DFT results

| crystal | symmetry | case | method | remark | result |
|---|---|---|---|---|---|
| Ca3Ag3P2As | P-6 | -1% uniaxial strain along [1-100] | PET-OMat-S (machine-learned potential) | - | V/N 21 Å³/atom |
| trigonal VWSe2Te2 | P3m1 | on the lattice of TaWSe2Te2 | rev-vdW-DF2 | - | magnetic moment per atom 0.1 μB per atom |
| Ti4InAlO2 | P-6m2 | +1.6% biaxial strain in the (10-10) plane, other dimensions held | PBE | - | average nearest-neighbor distance 2.344 Å; minimum distance from In to its nearest neighbors 3.001 Å; largest In–ligand distance in the first coordination shell 3.039 Å |
| tetragonal PbHg3SeTe3 | P4/mmm | at 6 GPa | r2SCAN | - | D(E) averaged from about 0.2 eV below to about 0.2 eV above E_F 0.335 states/eV per atom |
| orthorhombic Al3B5N8 | Amm2 | at 6 GPa | rev-vdW-DF2 | - | directionally averaged hole effective mass (harmonic mean) 1.034 m0 |
| rhombohedral RuCoSi4 | R-3m | at 2.5 GPa | PET-OMat-S (machine-learned potential) | - | V/N 14 Å³/atom |
| rhombohedral RbLaAsCl | R3m | -0.5% biaxial strain in the (0001) plane | PBEsol | - | strain-induced change in total energy 0.355 meV per atom; ⟨σ_∥⟩ (tension positive) -0.307 GPa |
| tetragonal AgNaHI | P4mm | - | revPBE | - | V/N 26 Å³/atom |
| orthorhombic HoMnAl4 | Cmcm | - | PBE | - | unit-cell edge length a 4.098 Å; unit-cell edge length b 15.86 Å; lattice parameter c 6.578 Å |
| Sc3AlO6 | Cm | - | PBE | - | unit-cell edge length a 11.43 Å; unit-cell edge length b 3.108 Å; lattice parameter c 6.761 Å; ρ_calc 3.704 g/cm^3; average nearest-neighbor distance 1.979 Å; cell angle beta (conventional cell) 105.8 degrees |
| orthorhombic Sc3RuC4 | Immm | - | vdW-DF | - | D(E) averaged from about 0.2 eV below to about 0.2 eV above E_F 0.345 states/eV per atom |
| monoclinic Ag2HgSiO4 | Pc | - | LDA | doubtful: it includes the strain energy of another functional's geometry | formation enthalpy -1.3 eV atom⁻¹ |
| HfZn3 | P63/mmc | - | PBE | - | calculated band gap 0.0 eV |
| stishovite (SiO2) | - | -1.5% uniaxial strain along [100] | PBEsol | - | strain-induced change in total energy 1.885 meV per atom; σ (uniaxial, tension positive) -4.777 GPa |
| hexagonal close-packed Ni | - | - | PBEsol | doubtful | mean Fermi velocity ⟨v_F⟩ 2.210 10⁵ m/s |
| orthorhombic LaThW2B8 | Amm2 | +1.5% biaxial strain in the (001) plane | r2SCAN | - | V/N 12 Å³/atom |